| formula | theory | remark | d(Hf_ads–N_surf), shortest [Å] | d_min(Hf_ads-Hf_surf) [Å] | d(C_ads–Hf_surf), shortest [Å] | d(Cl_ads–Hf_surf), shortest [Å] | d(N_ads–Hf_surf), shortest [Å] | maximum C–C bond distance in the adsorbate [Å] |
|---|---|---|---|---|---|---|---|---|
| Hf(HCl)Cp2(NH)Cl adsorbed on Hf/N-terminated HfN(100) | rev-vdW-DF2 | an adsorbate's ring lies on the surface, and has nearly left its metal | 2.19 | 3.03 | 2.37 | 2.66 | 2.08 | 1.49 |